Computed values

According to harmonic transition-state theory on RPBE//rev-vdW-DF2, the reaction Mo((CH3)3CN)2(N(CH3)2)2* → Mo((CH3)3CN)(N(CH3)2)2* + (CH3)3CN* on Si-terminated tetragonal MoSi2(112) precovered with 4.8 H per nm² (1.65 nm² cell) (remark: may be too fast, as any rise to the separated fragments isn't counted) has a log10 of the reaction probability per collision from the gas (300 °C, if the layer doesn't block it) of -32.7.